Compound & Space group & Theory & Orbital-resolved DOS at E_F for Co 3d (eV⁻¹ per Co atom) & Orbital-resolved DOS at E_F for B 2p (eV⁻¹ per B atom) \\
\hline
orthorhombic Co5B16 & Pmma, #51 & r²SCAN & 0.52 & 0.090 \\